Relaxed structures from a DFT study of Al on Si's site at the Si core of the basal 90° Shockley partial in SiC (P63mc)

They can include metastable forms and reference structures, such as a clean host or a free molecule. Learned potentials proposed many of the starting structures, and made any amorphous part.

The defect in the dipole's cell (AlC448Si447, charge +2, net moment 1 μB), relaxed in r2SCAN:
896
Lattice="19.5304 -20.1947 -1.4829 17.7455 20.1947 1.5496 0 0 12.3107" pbc="T T T"
C 7.008 -2.977 -0.084
Si 5.33 -2.252 -0.102
C 19.093 -17.97 -0.024
Si 20.899 -17.346 -0.029
C 20.979 -15.453 -0.006
C 15.683 -15.42 -0.003
Si 17.464 -14.796 0
Si 22.775 -14.83 -0.002
C 17.497 -12.906 0.017
C 22.812 -12.925 0.023
Si 15.738 -12.269 0.019
Si 21.041 -12.288 0.022
Si 26.388 -12.323 0.044
C 10.43 -10.408 0.026
C 15.736 -10.393 0.035
C 21.051 -10.393 0.039
C 26.397 -10.404 0.049
Si 13.964 -9.771 0.035
Si 19.273 -9.759 0.041
Si 24.618 -9.758 0.046
C 8.648 -7.946 0.005
Si 10.42 -7.35 0.038
C 31.803 -5.315 0.035
Si 6.933 -4.849 -0.033
Si 28.168 -4.604 0.034
C 33.711 -2.805 0.007
C 28.15 -2.621 0.004
Si 31.94 -2.163 0
C 13.942 -7.895 0.051
C 19.251 -7.863 0.058
C 24.613 -7.839 0.059
C 29.971 -7.834 0.051
Si 15.697 -7.254 0.059
Si 21.023 -7.234 0.061
Si 26.395 -7.194 0.06
C 10.412 -5.503 0.061
C 15.647 -5.372 0.082
C 20.973 -5.339 0.078
C 26.377 -5.268 0.069
Si 12.139 -4.814 0.083
Si 17.394 -4.726 0.084
Si 22.741 -4.699 0.082
C 12.085 -2.931 0.129
C 17.283 -2.833 0.105
C 22.637 -2.798 0.105
Si 15.485 -2.217 0.118
Si 20.803 -2.189 0.103
Si 26.199 -2.107 0.085
C 15.263 -0.333 0.145
C 20.605 -0.303 0.119
C 25.76 -0.292 0.126
Si 18.782 0.325 0.116
Si 24.024 0.36 0.125
Si 10.32 -2.405 0.155
Si 13.432 0.279 0.193
C 9.897 -0.572 0.452
C 8.309 -0.558 1.1
C 4.431 -2.874 1.449
Si 7.889 -2.389 1.441
C 2.921 -0.318 1.418
C 29.345 -0.186 1.411
Si 4.755 0.292 1.368
C 4.934 2.182 1.432
Si 6.777 2.765 1.438
Si 18.245 -17.329 1.518
C 23.654 -15.474 1.533
C 18.324 -15.44 1.535
Si 14.836 -14.767 1.541
Si 20.111 -14.811 1.536
Si 7.766 -7.344 1.537
C 7.778 -5.491 1.521
C 30.96 -2.741 1.545
Si 2.707 -2.213 1.455
Si 34.658 -2.188 1.537
Si 29.145 -2.103 1.533
C 34.858 -0.291 1.51
Si 36.675 0.335 1.513
Si 31.388 0.43 1.486
C 31.564 2.293 1.526
Si 33.362 2.895 1.531
Si 28.167 3.037 1.526
C 6.819 4.673 1.494
Si 29.953 5.469 1.548
Si 10.43 10.427 1.543
C 15.797 12.31 1.532
C 21.098 12.286 1.534
Si 17.583 12.931 1.529
Si 22.87 12.891 1.535
Si 12.238 12.967 1.532
C 17.638 14.826 1.509
C 22.906 14.766 1.512
Si 14.091 15.483 1.51
Si 19.431 15.453 1.503
C 19.545 17.351 1.474
Si 17.802 17.995 1.478
C 25.486 -12.95 1.576
C 14.855 -12.891 1.556
C 20.149 -12.914 1.557
Si 13.094 -12.259 1.557
Si 18.384 -12.28 1.559
Si 23.711 -12.301 1.567
C 13.089 -10.398 1.571
C 18.388 -10.393 1.576
C 23.724 -10.395 1.581
Si 11.314 -9.797 1.568
Si 16.615 -9.76 1.578
Si 21.942 -9.759 1.581
Si 27.29 -9.76 1.591
C 11.302 -7.939 1.577
C 16.589 -7.872 1.595
C 21.928 -7.853 1.597
C 27.294 -7.829 1.596
Si 13.054 -7.291 1.592
Si 18.353 -7.241 1.599
Si 23.706 -7.218 1.6
Si 29.077 -7.19 1.587
C 13.02 -5.42 1.618
C 18.298 -5.354 1.618
C 23.669 -5.314 1.616
C 29.086 -5.251 1.576
Si 9.541 -4.913 1.601
Si 14.753 -4.749 1.625
Si 20.056 -4.715 1.621
Si 25.448 -4.659 1.622
Si 30.909 -4.667 1.569
C 19.944 -2.821 1.639
Si 18.131 -2.202 1.644
C 10.513 2.084 1.647
C 15.947 2.202 1.643
C 21.265 2.23 1.632
C 26.459 2.442 1.598
Si 12.307 2.768 1.644
Si 17.707 2.838 1.63
Si 22.997 2.882 1.622
C 12.24 4.67 1.601
C 17.621 4.726 1.603
C 22.93 4.762 1.6
C 28.193 4.876 1.553
Si 8.627 5.282 1.56
Si 14.023 5.329 1.599
Si 19.382 5.367 1.598
Si 24.667 5.442 1.59
C 8.635 7.214 1.554
C 13.994 7.238 1.576
C 19.343 7.259 1.578
C 24.646 7.307 1.576
C 29.958 7.33 1.566
Si 12.205 7.858 1.568
Si 17.559 7.88 1.574
Si 22.87 7.901 1.575
Si 28.183 7.934 1.567
C 12.207 9.774 1.55
C 17.551 9.772 1.555
C 22.857 9.77 1.56
Si 15.776 10.406 1.55
Si 21.088 10.4 1.554
Si 26.397 10.388 1.565
C 9.556 -3.084 1.666
C 14.655 -2.857 1.655
C 25.372 -2.749 1.657
Si 12.869 -2.258 1.677
Si 23.506 -2.166 1.651
C 17.935 -0.316 1.656
C 23.268 -0.278 1.696
Si 16.114 0.31 1.673
Si 21.441 0.342 1.666
Al 26.515 0.537 1.662
C 12.582 -0.376 1.759
Si 10.707 0.186 1.89
Si 7.491 0.207 2.747
C 5.615 -0.36 2.878
Si 20.899 -17.345 3.049
Si 6.933 -4.849 3.045
C 7.008 -2.977 2.993
Si 5.329 -2.252 2.976
C 32.2 -0.259 3.013
Si 2.067 0.321 2.966
Si 34.028 0.356 3.042
Si 29.009 0.588 3.014
C 7.684 2.104 2.967
C 2.234 2.212 2.988
Si 4.054 2.824 2.979
Si 5.929 5.327 3.034
C 20.285 14.809 3.047
Si 22.067 15.424 3.042
Si 16.774 15.464 3.045
C 16.881 17.365 3.022
C 19.094 -17.97 3.054
C 20.98 -15.453 3.071
C 15.688 -15.42 3.075
Si 17.466 -14.795 3.077
Si 22.775 -14.83 3.076
C 17.498 -12.906 3.095
C 22.812 -12.925 3.1
Si 15.739 -12.268 3.097
Si 21.042 -12.288 3.1
Si 26.388 -12.323 3.122
C 10.429 -10.408 3.104
C 15.736 -10.393 3.113
C 21.051 -10.393 3.116
C 26.398 -10.404 3.127
Si 13.964 -9.771 3.113
Si 19.273 -9.759 3.118
Si 24.618 -9.758 3.124
C 8.648 -7.946 3.083
C 13.942 -7.895 3.129
C 19.251 -7.863 3.135
C 24.614 -7.839 3.136
C 29.971 -7.833 3.129
Si 10.42 -7.35 3.115
Si 15.697 -7.254 3.137
Si 21.023 -7.234 3.138
Si 26.397 -7.197 3.138
C 10.412 -5.503 3.139
C 31.805 -5.316 3.107
Si 28.182 -4.619 3.122
C 33.717 -2.808 3.08
C 28.182 -2.657 3.106
Si 31.95 -2.161 3.072
C 34.195 2.242 3.065
C 28.987 2.392 3.082
Si 9.546 2.69 3.138
Si 25.599 2.981 3.149
Si 30.778 2.967 3.079
C 9.528 4.623 3.117
C 14.94 4.709 3.143
C 20.283 4.738 3.141
C 25.556 4.839 3.131
C 30.806 4.823 3.089
Si 11.322 5.292 3.13
Si 16.712 5.353 3.138
Si 22.034 5.386 3.134
Si 27.305 5.482 3.096
C 11.311 7.216 3.108
C 16.674 7.252 3.116
C 22 7.269 3.116
C 27.299 7.335 3.104
Si 9.53 7.857 3.093
Si 14.886 7.87 3.111
Si 20.22 7.886 3.113
Si 25.521 7.923 3.111
C 9.536 9.782 3.082
C 14.882 9.772 3.092
C 20.208 9.769 3.096
C 25.512 9.779 3.105
Si 13.105 10.411 3.086
Si 18.438 10.404 3.091
Si 23.737 10.392 3.097
C 13.124 12.327 3.071
C 18.455 12.301 3.071
C 23.738 12.263 3.079
Si 14.918 12.942 3.068
Si 20.233 12.92 3.069
C 14.968 14.843 3.05
C 15.647 -5.372 3.159
C 20.972 -5.34 3.156
C 26.384 -5.273 3.15
Si 12.139 -4.814 3.16
Si 17.394 -4.726 3.161
Si 22.739 -4.701 3.159
C 12.084 -2.931 3.207
C 17.283 -2.834 3.181
C 22.632 -2.803 3.181
Si 10.32 -2.405 3.233
Si 15.485 -2.217 3.195
Si 20.801 -2.192 3.179
Si 26.286 -2.116 3.2
C 15.264 -0.333 3.221
C 20.599 -0.306 3.194
Si 18.781 0.324 3.192
Si 24.12 0.398 3.225
C 13.251 2.17 3.195
C 18.618 2.215 3.172
C 23.899 2.269 3.167
Si 15.024 2.818 3.177
Si 20.365 2.855 3.164
Si 13.432 0.279 3.271
C 26.109 -0.24 3.368
C 9.897 -0.572 3.529
C 8.308 -0.557 4.178
Si 4.755 0.292 4.446
C 4.431 -2.874 4.527
Si 7.888 -2.389 4.519
Si 2.708 -2.213 4.532
C 2.922 -0.318 4.495
C 29.649 -0.219 4.491
C 4.934 2.182 4.51
Si 6.777 2.765 4.516
C 17.991 19.892 4.533
Si 18.246 -17.329 4.597
C 23.654 -15.474 4.611
C 18.325 -15.44 4.613
Si 14.838 -14.764 4.618
Si 20.111 -14.811 4.614
C 14.858 -12.888 4.634
C 20.149 -12.914 4.635
Si 13.094 -12.26 4.635
Si 18.384 -12.28 4.637
Si 23.712 -12.301 4.644
C 13.089 -10.399 4.649
Si 11.314 -9.797 4.645
Si 7.766 -7.344 4.615
C 7.778 -5.49 4.598
Si 30.924 -4.679 4.649
C 30.996 -2.77 4.627
Si 34.658 -2.189 4.615
Si 29.212 -2.1 4.609
C 34.853 -0.29 4.588
Si 36.674 0.335 4.591
Si 31.445 0.397 4.567
C 31.586 2.28 4.604
Si 33.368 2.893 4.609
Si 28.16 3.049 4.647
C 6.819 4.673 4.571
C 28.182 4.881 4.631
Si 8.627 5.282 4.638
Si 29.95 5.469 4.633
C 8.636 7.214 4.631
C 29.956 7.329 4.644
Si 12.205 7.859 4.645
Si 28.181 7.935 4.645
C 12.207 9.774 4.627
C 17.551 9.772 4.633
C 22.857 9.77 4.638
Si 10.429 10.427 4.62
Si 15.776 10.406 4.628
Si 21.088 10.4 4.631
Si 26.397 10.389 4.643
C 15.797 12.31 4.609
C 21.098 12.286 4.612
Si 17.583 12.931 4.606
Si 22.87 12.891 4.612
Si 12.239 12.966 4.606
C 17.638 14.826 4.587
C 22.906 14.766 4.589
Si 14.093 15.481 4.586
Si 19.431 15.453 4.581
C 19.545 17.351 4.551
Si 17.802 17.995 4.555
C 25.486 -12.951 4.654
C 18.388 -10.393 4.654
C 23.724 -10.395 4.659
Si 16.615 -9.76 4.655
Si 21.942 -9.759 4.659
Si 27.29 -9.76 4.67
C 11.303 -7.939 4.655
C 16.589 -7.872 4.673
C 21.928 -7.854 4.675
C 27.295 -7.83 4.675
Si 13.054 -7.291 4.67
Si 18.353 -7.242 4.677
Si 23.706 -7.22 4.678
Si 29.08 -7.193 4.669
C 13.02 -5.42 4.695
C 18.298 -5.354 4.696
C 23.668 -5.317 4.693
C 29.094 -5.255 4.661
Si 9.541 -4.913 4.679
Si 14.753 -4.749 4.702
Si 20.056 -4.716 4.698
Si 25.446 -4.665 4.696
C 9.556 -3.084 4.743
C 14.654 -2.857 4.732
C 19.943 -2.821 4.716
C 25.367 -2.759 4.72
Si 18.13 -2.202 4.721
Si 23.507 -2.173 4.716
C 17.934 -0.316 4.732
C 23.289 -0.283 4.741
Si 21.446 0.342 4.722
C 10.512 2.084 4.724
C 15.947 2.202 4.72
C 21.268 2.229 4.704
C 26.441 2.394 4.711
Si 12.307 2.768 4.721
Si 17.707 2.838 4.706
Si 22.999 2.885 4.702
C 12.24 4.67 4.678
C 17.62 4.726 4.68
C 22.931 4.763 4.676
Si 14.023 5.329 4.676
Si 19.382 5.367 4.675
Si 24.667 5.442 4.665
C 13.994 7.238 4.653
C 19.342 7.259 4.655
C 24.647 7.306 4.653
Si 17.559 7.88 4.652
Si 22.869 7.901 4.652
Si 12.869 -2.258 4.755
C 12.581 -0.376 4.837
Si 16.113 0.31 4.75
Si 10.707 0.186 4.968
Si 26.666 0.559 4.967
Si 7.491 0.207 5.825
C 5.614 -0.36 5.956
Si 2.067 0.321 6.044
Si 28.825 0.574 5.952
C 7.684 2.104 6.045
C 19.096 -17.97 6.132
Si 20.9 -17.345 6.127
C 20.98 -15.453 6.149
Si 6.932 -4.849 6.123
C 7.008 -2.977 6.071
Si 5.329 -2.252 6.053
C 32.217 -0.268 6.113
Si 34.035 0.354 6.134
C 2.234 2.212 6.066
C 34.198 2.241 6.146
C 29.025 2.409 6.147
Si 4.054 2.824 6.057
Si 30.777 2.966 6.148
Si 5.929 5.327 6.112
C 13.124 12.328 6.148
C 18.455 12.301 6.149
Si 14.918 12.941 6.145
Si 20.232 12.92 6.146
C 14.969 14.842 6.127
C 20.285 14.809 6.124
Si 22.067 15.424 6.12
Si 16.774 15.464 6.122
C 16.882 17.365 6.099
C 15.687 -15.421 6.153
Si 17.465 -14.796 6.155
Si 22.776 -14.83 6.154
C 17.498 -12.906 6.173
C 22.813 -12.925 6.178
Si 15.739 -12.268 6.175
Si 21.042 -12.288 6.177
Si 26.388 -12.323 6.2
C 10.429 -10.408 6.181
C 15.736 -10.393 6.191
C 21.051 -10.393 6.194
C 26.398 -10.405 6.205
Si 13.964 -9.771 6.191
Si 19.273 -9.759 6.196
Si 24.618 -9.758 6.202
C 8.648 -7.946 6.16
C 13.942 -7.895 6.207
C 19.251 -7.863 6.213
C 24.615 -7.838 6.214
C 29.973 -7.836 6.208
Si 10.42 -7.35 6.193
Si 15.697 -7.254 6.214
Si 21.023 -7.234 6.216
Si 26.398 -7.196 6.216
C 10.412 -5.503 6.216
C 15.646 -5.372 6.237
C 20.972 -5.34 6.233
C 26.383 -5.269 6.227
C 31.809 -5.321 6.19
Si 12.139 -4.814 6.238
Si 17.394 -4.726 6.239
Si 22.74 -4.7 6.236
Si 28.176 -4.604 6.194
C 33.725 -2.812 6.162
C 28.167 -2.614 6.168
Si 31.961 -2.166 6.157
C 18.617 2.215 6.247
Si 9.546 2.69 6.216
Si 20.364 2.853 6.24
Si 25.567 2.988 6.231
C 9.528 4.623 6.195
C 14.94 4.709 6.22
C 20.283 4.737 6.217
C 25.55 4.839 6.21
C 30.816 4.827 6.164
Si 11.322 5.292 6.208
Si 16.712 5.353 6.215
Si 22.032 5.387 6.211
Si 27.3 5.482 6.178
C 11.311 7.216 6.186
C 16.674 7.252 6.193
C 21.999 7.27 6.193
C 27.297 7.335 6.183
Si 9.531 7.857 6.171
Si 14.886 7.87 6.189
Si 20.22 7.887 6.191
Si 25.519 7.924 6.189
C 9.537 9.781 6.16
C 14.882 9.772 6.17
C 20.208 9.769 6.173
C 25.512 9.779 6.182
Si 13.105 10.411 6.164
Si 18.437 10.404 6.168
Si 23.737 10.392 6.174
C 23.738 12.263 6.156
C 12.085 -2.931 6.285
C 17.282 -2.834 6.258
C 22.635 -2.799 6.254
Si 10.32 -2.405 6.311
Si 15.484 -2.217 6.272
Si 20.802 -2.191 6.254
Si 26.226 -2.103 6.266
C 15.262 -0.333 6.298
C 20.609 -0.304 6.262
Si 13.431 0.279 6.348
Si 18.784 0.324 6.264
Si 24.047 0.375 6.312
C 13.251 2.171 6.272
C 23.876 2.261 6.25
Si 15.024 2.818 6.254
C 25.842 -0.235 6.412
C 9.897 -0.572 6.607
C 8.308 -0.557 7.255
C 29.542 -0.198 7.531
Si 4.755 0.292 7.524
C 4.43 -2.874 7.605
Si 7.888 -2.389 7.596
Si 2.707 -2.213 7.61
C 2.92 -0.318 7.574
Si 31.404 0.406 7.632
C 4.933 2.182 7.588
Si 6.777 2.765 7.594
C 6.818 4.673 7.649
C 19.545 17.351 7.628
Si 17.803 17.995 7.633
C 17.992 19.892 7.611
Si 18.245 -17.329 7.674
C 23.654 -15.474 7.688
C 18.325 -15.441 7.69
Si 14.836 -14.768 7.694
Si 20.111 -14.812 7.692
C 25.486 -12.951 7.732
C 14.856 -12.89 7.711
C 20.149 -12.914 7.712
Si 13.093 -12.261 7.712
Si 18.384 -12.28 7.714
Si 23.711 -12.301 7.722
C 13.088 -10.4 7.726
C 18.388 -10.393 7.731
C 23.724 -10.395 7.737
Si 11.314 -9.797 7.723
Si 16.615 -9.76 7.733
Si 21.941 -9.759 7.737
Si 27.291 -9.761 7.747
C 11.303 -7.939 7.732
Si 7.766 -7.344 7.693
Si 13.054 -7.291 7.748
Si 29.078 -7.19 7.744
C 7.778 -5.491 7.676
C 29.09 -5.248 7.734
Si 30.919 -4.672 7.725
C 30.984 -2.758 7.701
Si 34.663 -2.189 7.695
Si 29.189 -2.085 7.682
C 34.866 -0.292 7.671
Si 36.678 0.334 7.671
C 31.58 2.282 7.681
Si 33.365 2.892 7.687
Si 28.174 3.034 7.693
C 28.181 4.872 7.708
Si 8.627 5.282 7.715
Si 24.662 5.443 7.744
Si 29.95 5.465 7.706
C 8.636 7.214 7.709
C 13.994 7.237 7.731
C 19.342 7.259 7.732
C 24.645 7.307 7.73
C 29.954 7.327 7.721
Si 12.205 7.858 7.723
Si 17.559 7.88 7.729
Si 22.868 7.901 7.73
Si 28.181 7.935 7.723
C 12.207 9.774 7.705
C 17.551 9.772 7.711
C 22.856 9.77 7.715
Si 10.43 10.426 7.699
Si 15.776 10.406 7.706
Si 21.087 10.4 7.709
Si 26.397 10.389 7.72
C 15.797 12.31 7.687
C 21.098 12.286 7.689
Si 17.582 12.931 7.684
Si 22.87 12.891 7.69
Si 12.241 12.964 7.687
C 17.638 14.826 7.664
C 22.905 14.767 7.667
Si 14.096 15.479 7.666
Si 19.431 15.453 7.658
C 16.589 -7.872 7.75
C 21.927 -7.854 7.752
C 27.295 -7.831 7.751
Si 18.353 -7.242 7.754
Si 23.705 -7.22 7.755
C 13.02 -5.42 7.773
C 18.297 -5.354 7.773
C 23.666 -5.317 7.77
Si 9.541 -4.913 7.757
Si 14.754 -4.749 7.78
Si 20.055 -4.716 7.775
Si 25.445 -4.665 7.774
C 9.556 -3.084 7.821
C 14.655 -2.857 7.81
C 19.941 -2.821 7.79
C 25.36 -2.757 7.802
Si 12.869 -2.258 7.833
Si 18.129 -2.201 7.796
Si 23.491 -2.169 7.801
C 17.933 -0.315 7.806
C 23.239 -0.283 7.839
Si 16.113 0.31 7.826
Si 21.424 0.34 7.814
C 10.513 2.084 7.802
C 15.946 2.202 7.797
C 21.258 2.23 7.785
C 26.442 2.387 7.774
Si 12.307 2.768 7.799
Si 17.706 2.838 7.783
Si 22.986 2.886 7.78
C 12.24 4.67 7.756
C 17.62 4.726 7.758
C 22.926 4.764 7.755
Si 14.023 5.329 7.754
Si 19.381 5.367 7.752
C 12.582 -0.376 7.914
Si 26.547 0.559 7.934
Si 10.707 0.186 8.046
Si 7.491 0.207 8.903
C 5.615 -0.36 9.034
C 7.008 -2.977 9.149
Si 5.329 -2.253 9.131
Si 2.066 0.321 9.124
Si 28.895 0.57 9.068
C 7.684 2.104 9.123
C 2.233 2.212 9.144
Si 4.053 2.824 9.135
C 19.092 -17.97 9.211
Si 20.898 -17.346 9.206
C 20.979 -15.453 9.227
C 15.686 -15.421 9.229
Si 17.464 -14.796 9.232
Si 22.775 -14.83 9.231
C 17.498 -12.906 9.25
C 8.648 -7.946 9.238
Si 6.933 -4.849 9.2
C 33.721 -2.811 9.237
C 28.169 -2.625 9.246
Si 31.956 -2.16 9.229
C 32.209 -0.263 9.174
Si 34.026 0.354 9.202
C 34.198 2.241 9.222
C 28.999 2.396 9.224
Si 30.774 2.96 9.225
C 30.808 4.821 9.241
Si 5.929 5.327 9.19
Si 9.531 7.856 9.249
C 9.537 9.781 9.238
C 14.883 9.771 9.248
Si 13.105 10.41 9.242
Si 18.437 10.405 9.246
C 13.125 12.325 9.228
C 18.455 12.301 9.227
C 23.738 12.263 9.234
Si 14.918 12.94 9.224
Si 20.232 12.92 9.224
C 14.97 14.841 9.207
C 20.284 14.81 9.202
Si 22.067 15.424 9.197
Si 16.775 15.463 9.201
C 16.885 17.364 9.178
C 22.812 -12.925 9.256
Si 15.738 -12.269 9.252
Si 21.041 -12.288 9.255
Si 26.388 -12.323 9.278
C 10.429 -10.409 9.258
C 15.736 -10.393 9.268
C 21.051 -10.393 9.272
C 26.398 -10.404 9.283
Si 13.964 -9.771 9.268
Si 19.272 -9.76 9.274
Si 24.618 -9.758 9.279
C 13.942 -7.895 9.284
C 19.25 -7.864 9.29
C 24.614 -7.839 9.291
C 29.972 -7.833 9.284
Si 10.42 -7.35 9.271
Si 15.697 -7.254 9.292
Si 21.021 -7.235 9.294
Si 26.397 -7.197 9.292
C 10.412 -5.503 9.294
C 15.647 -5.372 9.315
C 20.969 -5.342 9.31
C 26.384 -5.275 9.301
C 31.806 -5.319 9.266
Si 12.139 -4.814 9.316
Si 17.394 -4.726 9.317
Si 22.736 -4.703 9.313
Si 28.176 -4.606 9.272
C 17.284 -2.833 9.337
C 22.622 -2.806 9.332
Si 20.793 -2.191 9.332
Si 26.243 -2.112 9.339
C 20.579 -0.305 9.343
Si 18.772 0.324 9.344
C 18.612 2.215 9.326
C 23.876 2.265 9.322
Si 9.546 2.69 9.293
Si 15.024 2.817 9.332
Si 20.359 2.855 9.319
Si 25.569 2.985 9.32
C 9.528 4.623 9.272
C 14.94 4.709 9.298
C 20.28 4.739 9.295
C 25.55 4.837 9.28
Si 11.322 5.292 9.286
Si 16.712 5.353 9.293
Si 22.03 5.388 9.29
Si 27.3 5.482 9.253
C 11.312 7.216 9.264
C 16.674 7.251 9.271
C 21.998 7.271 9.271
C 27.296 7.335 9.259
Si 14.886 7.87 9.267
Si 20.219 7.887 9.269
Si 25.519 7.925 9.265
C 20.207 9.769 9.251
C 25.512 9.78 9.26
Si 23.736 10.392 9.252
C 12.085 -2.931 9.362
Si 10.32 -2.405 9.388
Si 15.485 -2.217 9.35
C 15.265 -0.332 9.376
Si 13.432 0.279 9.426
Si 24.047 0.385 9.381
C 13.251 2.171 9.35
C 25.927 -0.225 9.464
C 9.897 -0.572 9.685
C 8.308 -0.557 10.333
C 29.602 -0.207 10.607
Si 4.756 0.292 10.601
C 4.431 -2.874 10.682
Si 7.888 -2.389 10.674
Si 2.708 -2.213 10.688
C 2.922 -0.318 10.652
Si 31.402 0.398 10.701
C 4.934 2.182 10.665
Si 6.777 2.765 10.671
C 6.819 4.673 10.727
C 17.638 14.826 10.744
C 22.905 14.766 10.745
Si 14.094 15.48 10.742
Si 19.431 15.453 10.737
C 19.545 17.351 10.707
Si 17.802 17.995 10.712
C 17.99 19.892 10.693
Si 18.241 -17.33 10.752
C 23.654 -15.474 10.766
C 18.322 -15.441 10.768
Si 14.836 -14.765 10.77
Si 20.11 -14.812 10.77
C 25.486 -12.951 10.809
C 14.857 -12.889 10.788
C 20.149 -12.914 10.79
Si 13.095 -12.259 10.79
Si 18.384 -12.28 10.792
Si 23.711 -12.301 10.8
C 13.089 -10.399 10.803
C 18.388 -10.393 10.809
C 23.723 -10.395 10.814
Si 11.314 -9.797 10.8
Si 16.614 -9.76 10.811
Si 21.941 -9.76 10.814
Si 27.29 -9.76 10.825
C 11.303 -7.939 10.81
C 16.589 -7.872 10.828
C 21.926 -7.855 10.83
C 27.294 -7.829 10.83
Si 7.766 -7.344 10.77
Si 13.054 -7.291 10.825
Si 18.353 -7.241 10.832
Si 23.703 -7.222 10.833
Si 29.077 -7.189 10.822
C 7.778 -5.491 10.754
C 23.663 -5.321 10.847
C 29.089 -5.25 10.812
Si 9.541 -4.913 10.834
Si 25.44 -4.671 10.842
Si 30.918 -4.674 10.802
C 30.984 -2.764 10.777
Si 34.654 -2.188 10.773
Si 29.196 -2.085 10.756
C 34.843 -0.29 10.752
Si 36.669 0.335 10.751
C 31.581 2.279 10.754
Si 33.362 2.891 10.761
Si 28.157 3.044 10.778
C 12.24 4.67 10.834
C 17.62 4.726 10.837
C 22.926 4.764 10.831
C 28.179 4.879 10.783
Si 8.627 5.282 10.793
Si 14.023 5.329 10.832
Si 19.381 5.367 10.831
Si 24.662 5.446 10.82
Si 29.949 5.467 10.784
C 8.635 7.214 10.787
C 13.994 7.238 10.809
C 19.342 7.259 10.811
C 24.645 7.309 10.805
C 29.955 7.328 10.798
Si 12.205 7.858 10.801
Si 17.559 7.88 10.807
Si 22.868 7.902 10.807
Si 28.181 7.934 10.8
C 12.207 9.774 10.783
C 17.551 9.772 10.788
C 22.856 9.771 10.793
Si 10.429 10.427 10.776
Si 15.776 10.406 10.784
Si 21.087 10.401 10.787
Si 26.397 10.389 10.798
C 15.797 12.31 10.766
C 21.098 12.286 10.767
Si 17.583 12.931 10.763
Si 22.87 12.891 10.768
Si 12.24 12.965 10.763
C 13.02 -5.42 10.85
C 18.298 -5.353 10.852
Si 14.754 -4.748 10.858
Si 20.056 -4.715 10.854
C 9.556 -3.084 10.899
C 14.655 -2.857 10.888
C 19.943 -2.82 10.873
C 25.349 -2.776 10.857
Si 12.869 -2.258 10.91
Si 18.131 -2.201 10.877
Si 23.488 -2.171 10.869
C 17.934 -0.315 10.89
C 23.218 -0.286 10.89
Si 16.113 0.31 10.907
Si 21.415 0.341 10.877
C 10.513 2.084 10.88
C 15.946 2.202 10.876
C 21.257 2.23 10.86
C 26.428 2.398 10.853
Si 12.307 2.768 10.877
Si 17.706 2.838 10.863
Si 22.988 2.885 10.861
C 12.582 -0.376 10.992
Si 10.707 0.186 11.123
Si 26.596 0.554 11.066
Si 7.491 0.207 11.98
C 5.615 -0.36 12.112
Si 28.772 0.584 12.058
Si 2.067 0.321 12.199
C 7.684 2.104 12.201
C 2.234 2.212 12.221
Si 4.054 2.824 12.213
C 32.162 -0.262 12.272
Si 34.013 0.357 12.291
C 34.189 2.241 12.302
C 29.014 2.406 12.288
Si 30.767 2.965 12.29
C 9.528 4.623 12.35
C 30.813 4.826 12.317
Si 5.929 5.327 12.267
Si 27.301 5.48 12.333
C 11.311 7.216 12.342
C 16.674 7.252 12.349
C 22 7.27 12.349
C 27.298 7.334 12.339
Si 9.531 7.857 12.326
Si 14.886 7.87 12.345
Si 20.22 7.886 12.347
Si 25.52 7.922 12.344
C 9.536 9.781 12.315
C 14.882 9.772 12.326
C 20.208 9.769 12.329
C 25.512 9.778 12.338
Si 13.104 10.411 12.32
Si 18.437 10.404 12.324
Si 23.737 10.392 12.33
C 13.124 12.328 12.306
C 18.455 12.301 12.304
C 23.738 12.263 12.312
Si 14.917 12.942 12.302
Si 20.232 12.92 12.302
C 14.968 14.843 12.285
C 20.285 14.809 12.28
Si 22.067 15.424 12.275
Si 16.773 15.465 12.279
C 16.879 17.366 12.257
C 13.251 2.171 12.428
C 18.616 2.215 12.405
C 23.877 2.258 12.398
Si 9.546 2.69 12.371
Si 15.024 2.818 12.41
Si 20.364 2.853 12.399
Si 25.571 2.996 12.388
C 14.94 4.709 12.376
C 20.283 4.738 12.374
C 25.546 4.849 12.356
Si 11.322 5.292 12.363
Si 16.712 5.353 12.371
Si 22.033 5.387 12.369
C 17.992 19.892 13.767
